Calculated properties

Formula & Symmetry & System & Method & Remark & Result \\
\hline
Pd$_2$Zr & I4/mmm, No. 139 & - & vdW-DF-C09 & - & D(E) averaged from about 0.4 eV below to about 0.4 eV above E$_F$ 0.556 states/eV per atom \\
TaSn$_2$TiS$_8$ & - & neutral V$_{S}$ defect (next to 1 Sn and 2 Ta) in a sheet, supercell size: 36 atoms & LDA & - & D(E) averaged from about 0.4 eV below to about 0.4 eV above E$_F$ 0.293 states/eV per atom \\
VMnCsCl$_6$ & P312, No. 149 & neutral Cs$_{i}$ defect, supercell size: 27 atoms & vdW-DF2 & - & D(E) averaged from about 0.4 eV below to about 0.4 eV above E$_F$ 0.332 states/eV per atom; near-E$_F$ spin polarization 100 %; cell spin magnetic moment 22 Bohr magnetons; maximum atom-resolved spin moment 4.514 Bohr magnetons \\
Ni$_6$BSi$_2$ & P31m, No. 157 & neutral V$_{Ni}$ defect (13-fold site), supercell size: 27 atoms & r2SCAN+rVV10 & - & D(E) averaged from about 0.4 eV below to about 0.4 eV above E$_F$ 0.451 states/eV per atom \\
InTi$_3$S$_6$ & R$\bar{3}$, No. 148 & neutral Ti$_{i}$ defect, supercell size: 40 atoms & LDA & - & D(E) averaged from about 0.4 eV below to about 0.4 eV above E$_F$ 0.482 states/eV per atom \\
Cu$_3$AgPt & I4mm, No. 107 & neutral V$_{Pt}$ defect, supercell size: 45 atoms & rev-vdW-DF2 & - & D(E) averaged from about 0.4 eV below to about 0.4 eV above E$_F$ 0.391 states/eV per atom \\
Mo$_3$TiSe$_5$Te$_3$ & P1, No. 1 & neutral Se$_{i}$ defect, supercell size: 24 atoms & vdW-DF-cx & - & D(E) averaged from about 0.4 eV below to about 0.4 eV above E$_F$ 0.383 states/eV per atom \\
Ti$_2$HfScSb$_2$ & I4mm, No. 107 & - & TASK & - & D(E) averaged from about 0.4 eV below to about 0.4 eV above E$_F$ 0.714 states/eV per atom \\
TaIr & Pmma & - & optB88-vdW & - & D(E) averaged from about 0.4 eV below to about 0.4 eV above E$_F$ 0.777 states/eV per atom \\
MgCa$_3$N & Pm$\bar{3}$m, No. 221 & P$_{N}$ defect, 1 out of 7 & PBEsol & - & D(E) averaged from about 0.4 eV below to about 0.4 eV above E$_F$ 0.693 states/eV per atom \\
AlCuPt$_2$ & P4/mmm, No. 123 & - & optB88-vdW & - & D(E) averaged from about 0.4 eV below to about 0.4 eV above E$_F$ 0.207 states/eV per atom \\
InCu$_4$Ag & F$\bar{4}$3m, No. 216 & neutral In$_{Cu}$ defect, supercell size: 24 atoms & BLYP & - & D(E) averaged from about 0.4 eV below to about 0.4 eV above E$_F$ 0.330 states/eV per atom \\
La3CuN3 & P4/mmm & - & HSE06 & - & D(E) averaged from about 0.4 eV below to about 0.4 eV above E$_F$ 0.184 states/eV per atom \\
Cu$_5$Co$_3$ & Fmmm, No. 69 & - & PBEsol & - & D(E) averaged from about 0.4 eV below to about 0.4 eV above E$_F$ 0.959 states/eV per atom; near-E$_F$ spin polarization -64.89 %; maximum atom-resolved spin moment 1.562 Bohr magnetons \\
Sc6PtSe2 & P-62m & - & PBEsol & - & D(E) averaged from about 0.4 eV below to about 0.4 eV above E$_F$ 1.064 states/eV per atom; Voigt–Reuss–Hill shear modulus 38.43 GPa; isotropic Young's modulus in the Voigt–Reuss–Hill (VRH) scheme 100.6 GPa; c$_{11}$ 129.3 GPa; c$_{12}$ 80.35 GPa; c$_{13}$ 61.55 GPa \\
Sb$_3$Se$_4$ & R$\bar{3}$m, No. 166 & - & TM & - & D(E) averaged from about 0.4 eV below to about 0.4 eV above E$_F$ 0.377 states/eV per atom \\
CuMoTiZr & F$\bar{4}$3m, No. 216 & Hf$_{Ti}$ defect, 1 out of 8 & r²SCAN & - & D(E) averaged from about 0.4 eV below to about 0.4 eV above E$_F$ 0.731 states/eV per atom \\
FeNb$_4$P & P4/mcc, No. 124 & Mo$_{Nb}$ defect, 1 out of 16 & HSE06 & - & D(E) averaged from about 0.4 eV below to about 0.4 eV above E$_F$ 0.601 states/eV per atom \\
TiCuGe & P6$_3$mc, No. 186 & neutral V$_{Cu}$ defect, supercell size: 36 atoms & r²SCAN & - & D(E) averaged from about 0.4 eV below to about 0.4 eV above E$_F$ 0.460 states/eV per atom \\
Sn$_4$Cu & Ccce, No. 68 & - & LDA & - & D(E) averaged from about 0.4 eV below to about 0.4 eV above E$_F$ 0.433 states/eV per atom \\
Pt$_7$Co & Fm$\bar{3}$m, No. 225 & Ir$_{Co}$ defect, 1 out of 4 & HSE06 & - & D(E) averaged from about 0.4 eV below to about 0.4 eV above E$_F$ 0.571 states/eV per atom; near-E$_F$ spin polarization -33.48 %; maximum atom-resolved spin moment 2.525 Bohr magnetons \\
AgZnIn & P3m1 & - & r²SCAN & doubtful & D(E) averaged from about 0.4 eV below to about 0.4 eV above E$_F$ 0.315 states/eV per atom \\
Al$_2$Ir$_2$CrTi$_2$Mg & P$\bar{4}$m2, No. 115 & Au$_{Ir}$ defect (14-fold site), 1 out of 8 & r²SCAN & doubtful: the cells may be in different spin or electronic states, so their differences needn't come from the stated change & D(E) averaged from about 0.4 eV below to about 0.4 eV above E$_F$ 0.319 states/eV per atom; near-E$_F$ spin polarization 16.67 %; cell spin magnetic moment 0.247 Bohr magnetons \\
CrFe2GaC & P4/mmm & - & r²SCAN & - & D(E) averaged from about 0.4 eV below to about 0.4 eV above E$_F$ 0.664 states/eV per atom; near-E$_F$ spin polarization -30.27 %; maximum atom-resolved spin moment 2.234 Bohr magnetons \\
Sc4RhPd2Ga & R-3m & Al substituting for Ga, 1 in 4 & PBEsol & - & D(E) averaged from about 0.4 eV below to about 0.4 eV above E$_F$ 0.644 states/eV per atom \\
HfSc$_{14}$Mg & P4/mmm, No. 123 & neutral V$_{Sc}$ defect (site 5 of 5), supercell size: 32 atoms & BEEF-vdW & - & D(E) averaged from about 0.4 eV below to about 0.4 eV above E$_F$ 1.783 states/eV per atom \\
Co$_9$MnV$_2$ & P4/mmm, No. 123 & - & LDA & - & D(E) averaged from about 0.4 eV below to about 0.4 eV above E$_F$ 1.198 states/eV per atom; near-E$_F$ spin polarization 20.90 %; maximum atom-resolved spin moment 1.688 Bohr magnetons \\
Zn$_7$Au$_4$Ca$_3$ & P$\bar{1}$, No. 2 & - & rev-vdW-DF2 & - & D(E) averaged from about 0.4 eV below to about 0.4 eV above E$_F$ 0.403 states/eV per atom \\
ZnSc$_2$Y & P4/mmm, No. 123 & - & SG4 & - & D(E) averaged from about 0.4 eV below to about 0.4 eV above E$_F$ 1.293 states/eV per atom \\
Fe5Pt4Ni4 & P-1 & - & HSE06 & - & D(E) averaged from about 0.4 eV below to about 0.4 eV above E$_F$ 0.346 states/eV per atom; near-E$_F$ spin polarization -37.44 %; maximum atom-resolved spin moment 3.440 Bohr magnetons \\
Ca2MnRh3 & R-3m & neutral Mn-on-Rh antisite, 36-atom cell & r²SCAN & - & D(E) averaged from about 0.4 eV below to about 0.4 eV above E$_F$ 0.578 states/eV per atom; near-E$_F$ spin polarization -2.54 %; cell spin magnetic moment 4.03 Bohr magnetons; maximum atom-resolved spin moment 3.747 Bohr magnetons \\
Ni$_3$CoGe$_2$Si$_2$ & Amm2, No. 38 & neutral V$_{Si}$ defect (10-fold site), supercell size: 32 atoms & AM05 & - & D(E) averaged from about 0.4 eV below to about 0.4 eV above E$_F$ 0.462 states/eV per atom \\